Computed values

Pt3Ga, (101) thin film, ≈9 Å thick, Pt → Co substitution at the outermost Pt sites by EV93 -> work function 4.21 eV
Ti3Ir2Pt (space group P4/mmm), (110) surface, 8.1 Å film by r²SCAN -> work function 4.27 eV
Sc2VC2 (space group C2/c, no. 15), (110) slab, 9.1 Å slab by WC -> work function 1.71 eV
MoNi2, (001) thin film, approximately 11 Å thick by SG4 -> work function 4.16 eV
Ni6Zn2N, (111) thin film, around 12 Å in thickness, indices relative to the ordered structure's axes, outermost Ni exchanged for Cu by PBEsol -> work function 4.98 eV
VB2, (10-11) thin film, ≈8 Å thick, V → Ti substitution at the outermost V sites by r²SCAN -> work function 4.36 eV
Rb, (001) film, about 11 Å thick, with In for the outermost Rb by HSE06 (remark: doubtful: this k-mesh is coarse for a metal) -> work function 2.06 eV
YNi2CuGa4 (space group R-3m, no. 166), (11-20) slab, 8.1 Å slab by PBEsol -> work function 4.30 eV
IrAuSn4 (space group P4/mmm, no. 123), (101) slab, 15.0 Å slab by PBEsol -> work function 4.19 eV
SnTe3 (space group P4/mmm, no. 123), (110) slab, 15.7 Å slab by MS-PBEl (remark: doubtful) -> work function 4.47 eV
TaMoSi2C4 (space group P3m1, no. 156), (11-20) slab, 6.3 Å slab by r²SCAN -> work function 4.46 eV
Sc2ZnAl3 (space group P63/mmc), (10-10) surface, 4.6 Å film by SG4 -> work function 3.60 eV
InAl2C (space group P6_3/mmc, no. 194), (10-10) slab, 8.1 Å slab by PBEsol -> work function 3.78 eV
Mn2TiS4 (space group C2/m, no. 12), (010) slab, 8.2 Å slab by BEEF-vdW -> work function 5.21 eV
Sc3Pd2Zn, (110) thin film, ≈9 Å thick, Pd → Ni substitution at the outermost Pd sites by PBEsol -> work function 3.56 eV
Ni8ZnSi2 (space group Immm, no. 71), (001) slab, 15.8 Å slab by r²SCAN -> work function 5.01 eV